Within r2SCAN+rVV10, UNI (P4/nmm, no. 129) is found to have a magnitude of the I quadrupole coupling constant of 38.4 MHz and a maximum iodine nuclear quadrupole resonance (NQR) frequency of 11.5 MHz.
Within r2SCAN+rVV10, Ba10Bi3Sb3 (P-62m, no. 189) is found to have a magnitude of the Sb quadrupole coupling constant of 98.2 MHz and a maximum antimony nuclear quadrupole resonance (NQR) frequency of 28.9 MHz.
Within r²SCAN, Cs2NaNbF6 (Fm-3m, no. 225) is found to have a magnitude of the Na quadrupole coupling constant of 0.598 MHz, a maximum sodium nuclear quadrupole resonance (NQR) frequency of 0.299 MHz, an EFG Vzz (Nb) of -12.0 ×10²¹ V/m², an EFG asymmetry parameter η at the Nb site of 0.00, a magnitude of the Nb quadrupole coupling constant of 92.7 MHz and a maximum niobium nuclear quadrupole resonance (NQR) frequency of 15.4 MHz.
Within r2SCAN+rVV10, Lu2O2ICl (C2/m, no. 12) is found to have a magnitude of the Cl quadrupole coupling constant of 6.55 MHz and a maximum chlorine nuclear quadrupole resonance (NQR) frequency of 3.55 MHz.
Ba2PdAu3In4 (P-4m2) was studied in r²SCAN, where its magnitude of the Pd quadrupole coupling constant equals 111 MHz and its maximum palladium nuclear quadrupole resonance (NQR) frequency equals 33.2 MHz.
RbScSnCl6 (P312, no. 149) was studied in r2SCAN+rVV10, where its magnitude of the Sc quadrupole coupling constant equals 0.841 MHz, its maximum scandium nuclear quadrupole resonance (NQR) frequency equals 0.180 MHz, its EFG Vzz (Sn) equals 2.17 ×10²¹ V/m², its EFG asymmetry parameter η at the Sn site equals 0.00, its EFG Vzz (Cl) equals -5.50 ×10²¹ V/m² and its EFG asymmetry parameter η at the Cl site equals 0.53.
Within r²SCAN, Y3RhAu2Zn3 (P-62m, no. 189) is found to have a magnitude of the Zn quadrupole coupling constant of 8.71 MHz and a maximum zinc nuclear quadrupole resonance (NQR) frequency of 2.61 MHz.
In2AlCrSe6 (C2/c, no. 15) was studied in r²SCAN, where its magnitude of the Al quadrupole coupling constant equals 4.55 MHz, its maximum aluminum nuclear quadrupole resonance (NQR) frequency equals 1.36 MHz, its EFG Vzz (Cr) equals 1.39 ×10²¹ V/m², its EFG asymmetry parameter η at the Cr site equals 0.28, its magnitude of the Cr quadrupole coupling constant equals 5.06 MHz and its maximum chromium nuclear quadrupole resonance (NQR) frequency equals 2.56 MHz.
Within r²SCAN, Ti6Ga2As (P-62m, no. 189) is found to have a magnitude of the As quadrupole coupling constant of 35.7 MHz and a maximum arsenic nuclear quadrupole resonance (NQR) frequency of 17.8 MHz.
Fr2LiAsS4 (Cmc21, no. 36) was studied in r2SCAN+rVV10, where its magnitude of the As quadrupole coupling constant equals 5.16 MHz and its maximum arsenic nuclear quadrupole resonance (NQR) frequency equals 2.62 MHz.
Within r²SCAN, Y2ScMgN (P4/mmm, no. 123) is found to have a magnitude of the N quadrupole coupling constant of 0.737 MHz and a maximum nitrogen nuclear quadrupole resonance (NQR) frequency of 0.553 MHz.
Within r²SCAN, SrPdSn (Pnma, no. 62) is found to have a magnitude of the Pd quadrupole coupling constant of 126 MHz, a maximum palladium nuclear quadrupole resonance (NQR) frequency of 37.6 MHz, an EFG Vzz (Sn) of -9.84 ×10²¹ V/m² and an EFG asymmetry parameter η at the Sn site of 0.79.
LaPdAl2 (Cmcm, no. 63) was studied in r²SCAN, where its magnitude of the Pd quadrupole coupling constant equals 30.6 MHz and its maximum palladium nuclear quadrupole resonance (NQR) frequency equals 9.13 MHz.
Within r2SCAN+rVV10, Sr2La4Bi3N2 (I4/mmm, no. 139) is found to have a magnitude of the La quadrupole coupling constant of 132 MHz, a maximum lanthanum nuclear quadrupole resonance (NQR) frequency of 27.8 MHz, an EFG Vzz (N) of 1.96 ×10²¹ V/m², an EFG asymmetry parameter η at the N site of 0.00, a magnitude of the N quadrupole coupling constant of 0.970 MHz and a maximum nitrogen nuclear quadrupole resonance (NQR) frequency of 0.728 MHz.
Within r²SCAN, SrCoSn2 (Cmcm, no. 63) is found to have a magnitude of the Co quadrupole coupling constant of 35.7 MHz and a maximum cobalt nuclear quadrupole resonance (NQR) frequency of 7.60 MHz.
Ba2Pt3CuSi4 (P-4m2, no. 115) was studied in r²SCAN, where its magnitude of the Cu quadrupole coupling constant equals 5.67 MHz and its maximum copper nuclear quadrupole resonance (NQR) frequency equals 2.84 MHz.
SrZnSb (C2/m, no. 12) was studied in r2SCAN+rVV10, where its magnitude of the Zn quadrupole coupling constant equals 14.2 MHz, its maximum zinc nuclear quadrupole resonance (NQR) frequency equals 3.93 MHz, its EFG Vzz (Sb) equals 7.38 ×10²¹ V/m², its EFG asymmetry parameter η at the Sb site equals 0.41, its magnitude of the Sb quadrupole coupling constant equals 96.9 MHz and its maximum antimony nuclear quadrupole resonance (NQR) frequency equals 28.2 MHz.
HgS2O6F2 (P-3, no. 147) was studied in r2SCAN+rVV10, where its magnitude of the O quadrupole coupling constant equals 8.20 MHz, its maximum oxygen nuclear quadrupole resonance (NQR) frequency equals 2.44 MHz, its EFG Vzz (F) equals 24.4 ×10²¹ V/m² and its EFG asymmetry parameter η at the F site equals 0.00.
CaLa2ScTe4 (P2/m, no. 10) was studied in r2SCAN+rVV10, where its magnitude of the Sc quadrupole coupling constant equals 0.908 MHz and its maximum scandium nuclear quadrupole resonance (NQR) frequency equals 0.189 MHz.
Within r2SCAN+rVV10, C5H11CoNO7S (P21) is found to have a magnitude of the Co quadrupole coupling constant of 119 MHz, a maximum cobalt nuclear quadrupole resonance (NQR) frequency of 24.8 MHz, an EFG Vzz (S) of -25.4 ×10²¹ V/m², an EFG asymmetry parameter η at the S site of 0.66, a magnitude of the S quadrupole coupling constant of 42.6 MHz and a maximum sulfur nuclear quadrupole resonance (NQR) frequency of 22.8 MHz.
Ra(OH)Cl (Pnma, no. 62) was studied in r²SCAN, where its magnitude of the Cl quadrupole coupling constant equals 2.15 MHz and its maximum chlorine nuclear quadrupole resonance (NQR) frequency equals 1.10 MHz.
Within r2SCAN+U+rVV10, Ni2Ge(BO3)2 (R-3) is found to have a magnitude of the Ge quadrupole coupling constant of 13.6 MHz, a maximum germanium nuclear quadrupole resonance (NQR) frequency of 2.27 MHz, an EFG Vzz (B) of 2.72 ×10²¹ V/m², an EFG asymmetry parameter η at the B site of 0.00, a magnitude of the B quadrupole coupling constant of 2.67 MHz and a maximum boron nuclear quadrupole resonance (NQR) frequency of 1.34 MHz.
LaNiScS3 (P21/m) was studied in r²SCAN, where its magnitude of the Ni quadrupole coupling constant equals 1.98 MHz, its maximum nickel nuclear quadrupole resonance (NQR) frequency equals 1.03 MHz, its EFG Vzz (Sc) equals -1.62 ×10²¹ V/m², its EFG asymmetry parameter η at the Sc site equals 0.57, its magnitude of the Sc quadrupole coupling constant equals 8.63 MHz and its maximum scandium nuclear quadrupole resonance (NQR) frequency equals 1.78 MHz.
Within r²SCAN, NiTiS2 (Pnma) is found to have a magnitude of the Ti quadrupole coupling constant of 6.48 MHz and a maximum titanium nuclear quadrupole resonance (NQR) frequency of 1.31 MHz.